Computed values

Q: What does harmonic transition-state theory on r²SCAN+rVV10//rev-vdW-DF2 give for the reaction Ru(cod)(CO)3* → Ru(CO)3* + cod* on Ru(0001) precovered with 10.1 H per nm² (1.59 nm² cell, cod: 1,5-cyclooctadiene) (remark: the same calculation in rev-vdW-DF2 missed its lab check on clean surfaces' barriers; the search may have missed a lower arrangement of the layer; only an estimate, as no saddle converged; may be too fast, as any rise to the separated fragments isn't counted)?
A: The common logarithm of the reaction probability per surface collision from the gas phase at 300 °C, layer blocking not included is 0.0.